DFT results

1. gaseous Ge(Me-amd)2, name: bis(N,N'-dimethylacetamidinato)germanium: ωB97X-D3(BJ) shortest Ge-N distance (center to ligand) 1.978 Å, longest Ge-N distance (center to ligand) 2.249 Å, smallest N-Ge-N angle 62 degrees, largest N-Ge-N angle 135 degrees